Q: What does DFT-r2SCAN give for CsBrF2 (space group P63/mmc, no. 194)?
A: The heat of formation is -1.95 eV/atom.

Q: What does DFT-PBEsol give for Cs2P3 (space group Fmmm)?
A: The heat of formation is -0.49 eV/atom.

Task: estimate the DFT (LDA) result for NiV2S4 (space group C2/m, no. 12) (remark: doubtful: it includes the strain energy of another functional's geometry).
Answer: heat of formation -1.06 eV/atom

Q: What does GAM give for Y5RuIr4 (space group P4/mmm, no. 123) (remark: doubtful: it includes the strain energy of another functional's geometry)?
A: The heat of formation is -0.47 eV/atom.

Task: estimate the OFR2 result for scandium pyrogermanate (space group Fd-3m, no. 227) (remark: doubtful: it includes the strain energy of another functional's geometry).
Answer: heat of formation -2.64 eV/atom

Task: estimate the SCAN+rVV10 result for Ga4AlN2P3 (space group R3m, no. 160) (remark: doubtful: it includes the strain energy of another functional's geometry).
Answer: heat of formation -0.37 eV/atom

Q: What does MACE-MPA-0 (machine-learned potential) give for Ba4Ca2SnGeTe8 (space group C2/m)?
A: The heat of formation is -1.32 eV/atom.

Task: estimate the DFT-PBEsol result for Ru4Ni3 (space group C2/m, no. 12).
Answer: heat of formation 0.09 eV/atom

Task: estimate the WC result for orthorhombic silver indium selenide (remark: doubtful: it includes the strain energy of another functional's geometry).
Answer: heat of formation -0.34 eV/atom
As measured, AgInSe2 (I-42d) has a formation enthalpy of -241.8 kJ/mol.

Task: estimate the DFT (LDA) result for Ti4Fe (space group I4/m, no. 87) (remark: doubtful: it includes the strain energy of another functional's geometry).
Answer: heat of formation -0.14 eV/atom

Q: What does DFT-PBEsol give for Au4Cu2ZrPbTe8 (space group Amm2, no. 38)?
A: The heat of formation is -0.07 eV/atom.

Q: What does DFT-PBEsol give for Fr2Na3Br5 (space group C2/m, no. 12)?
A: The heat of formation is -1.71 eV/atom.